Computed values

crystal	system	functional	remark	segregation energy at the most stable site, relative to a substitutional site in bulk Cu (negative = favorable segregation) [eV]
Cu(Y) Σ11 (113)/[1-10] symmetric tilt grain boundary, fcc Cu host with Y at the boundary	one segregated atom for every 0.85 nm² of boundary	RPBE	the same calculation in r2SCAN missed its lab check	-0.54